DFT results

compound  space group  case  theory  remark  result
Si-N bond-breaking reaction in wet etching of silicon nitride by aqueous H3PO4 plus H3O⁺ (cluster model Si(NH2)(OH)2-NHSiH3)  -  extra explicit H2O: 3, etchant: 1 mol/L, preassociated, mechanism: associative  ωB97M-V/C-PCM//B3LYP-D4  this method missed its lab check; the change with temperature is unreliable; probably overstates the barrier, as another protonated group would leave first; ωB97M-V's Si-N barriers are far below those from measured etch rates  log10 of the Eyring rate per bond in s⁻¹ (80 °C, 1 mol/L of preassociated etchant) 9.9; log10 of the Eyring rate per bond in s⁻¹ (160 °C, 1 mol/L of preassociated etchant) 10.4
amorphous In-Ga-Zn oxide (In:Ga:Zn = 2:1:3)  -  Ga atom (bonded to 5 O; 3.99 Å from the defect) at an O vacancy holding one H (charge +1; as H on metal; the missing O was bonded to 1 Ga and 2 Zn; nearest metals Ga at 1.8 Å, Zn at 1.9 Å, Zn at 2.1 Å, Zn at 2.9 Å and Ga at 3.3 Å)  DFT-r2SCAN  not checked against measurements; a learned potential made the glass; without the cell's charged background, about 0.2 eV higher per unit of positive charge; with the core hole its sign may differ  initial-state Ga 1s binding-energy shift (relative to its element's mean in the defect-free film) 0.35 eV; initial-state Ga 1s binding-energy shift (relative to the same atom without the defect) 0.17 eV
post-reaction complex of the gas-phase protolysis Ta(CH3O)5 + HCOOH → Ta(CH3O)4(HCOO) + CH3OH  -  singlet state  PW6B95-D3(BJ)//ωB97X-D3(BJ)  not checked against measurements  enthalpy at 298 K relative to the separated reactants -106.9 kJ/mol
zincblende ZnS  -  F_S, using elemental reference phases for the atomic chemical potentials  rev-vdW-DF2 with HSE06 band edges  not checked against measurements  formation energy with Fermi level in mid gap -0.86 eV; most stable charge with Fermi level in mid gap 1 e
IrSi  Pnma  free-standing 1.26 nm thick (001) film, 16 atomic layers, both faces Si-terminated and cut 0.89 Å above the next Ir layer  PBEsol on rescaled r2SCAN geometries  not checked against measurements  excess energy over the bulk crystal (0 K) 0.348 eV/atom; excess energy per nominal surface area (0 K) 2.48 J/m²
on-surface decomposition Co(CH3C(O)CC(CH3)O)* → Co* + CH3C(O)CC(CH3)O* over Co/Si-terminated CoSi2(110)  -  -  optB88-vdW//rev-vdW-DF2  the same calculation in rev-vdW-DF2 missed its lab check; the barrier may be too low, as DFT didn't follow the whole path  activation barrier from the adsorbed reactant 0.30 eV
Ni2Al3  P-3m1  Fe on Al's site, the lowest of the inequivalent sites, rich limits set by the pure elements or spontaneous vacancies, ignoring other compounds  RPBE on r2SCAN geometries  not checked against measurements  solution energy (Ni-rich, Fe from bulk Fe) 0.64 eV; solution energy (Al-rich, Fe from bulk Fe) 1.64 eV
metal-insulator-metal stack of monoclinic (010) HfO2 with (001) TiN electrodes  -  O atom (bonded to 2 Hf at 2.01 to 2.04 Å and 1 Ti at 2.14 Å; 3.0 Å from the defect's centre; 2.1 Å into the monoclinic HfO2(010) from the electrode's outer plane) at Al on Hf's site (3.3 Å into the monoclinic HfO2(010) from the electrode's outer plane) in a stack  PBEsol ΔSCF on r2SCAN geometries  atoms' shifts narrowly missed their lab check; one small model of the interface; the stack has a lower, rebuilt form  core-level O 1s binding-energy shift (relative to the same atom without the defect) -0.71 eV; initial-state part of the O 1s shift (relative to the same atom without the defect) -0.62 eV; final-state (screening) part of the O 1s shift (relative to the same atom without the defect) -0.09 eV